Computed values

formula; space group; case; method; remark; substitution energy E_sub [eV]
cubic ZrCu₂Ga; Fm-3m; Al at the Ga position, on 1 of 8 sublattice sites; LDA; doubtful: it includes the strain energy of another functional's geometry; -0.2